ωB97M-V//ωB97X-D3(BJ) predicts that gaseous GeCl4(py) (name: tetrachloro(pyridine)germanium) has a Cl 3p share of the extra electron's orbital in the fragmented anion of 54 %, a Ge 4s share of the extra electron's orbital in the fragmented anion of 31 %, a Ge 4p share of the extra electron's orbital in the fragmented anion of 11 % and a root-mean-square radius of the extra electron's orbital in the fragmented anion of 2.2 Å.